DFT results

Task: estimate the HSE06 hybrid DFT result for NbInSr₂O₆ (space group C2/m).
Answer: calculated lowest direct bandgap 5.17 eV and calculated band gap with SOC 5.16 eV

Q: What does HSE06 hybrid DFT give for Hg₂BiKF₈ (space group Pmmm)?
A: The calculated lowest direct bandgap is 4.43 eV, the calculated band gap with SOC is 3.92 eV and the calculated minimum vertical band gap in the presence of SOC is 4.33 eV.

Task: estimate the HSE06 hybrid DFT result for C₁₄H₁₀F₂N₂ (space group P2₁/c).
Answer: calculated lowest direct bandgap 3.07 eV and calculated band gap with SOC 3.07 eV

Q: What does HSE06 hybrid DFT give for Be₂SrRb₂H₈ (space group R3̄m)?
A: The calculated lowest direct bandgap is 5.66 eV and the calculated band gap with SOC is 5.40 eV.